Simulation summary

NaGdS2 (sodium gadolinium sulfide) (space group C2/m) was studied in r2SCAN, where its formation energy equals -2.09 eV per atom.
Within r2SCAN+rVV10, B4O5Cl2 (space group C2) is found to have a formation energy of -2.19 eV per atom.
Within r2SCAN+rVV10, Hg2Rh4B3 (space group Amm2) (ISPIN = 1) is found to have a formation energy of -0.26 eV per atom.
Within BEEF-vdW, TiNiGe (space group Pnma) is found to have a formation energy of -0.63 eV per atom.
BaCsI3 (space group Cmcm) was studied in r2SCAN+rVV10, where its formation energy equals -1.94 eV per atom.
Within r2SCAN, HfRuGa3 (space group Pm-3m) is found to have a formation energy of -0.47 eV per atom.
OsPaSi3 (space group I4mm) was studied in r2SCAN, where its formation energy equals -0.56 eV per atom.
Within r2SCAN+rVV10, AgK4Br5 (space group R-3m) is found to have a formation energy of -1.65 eV per atom.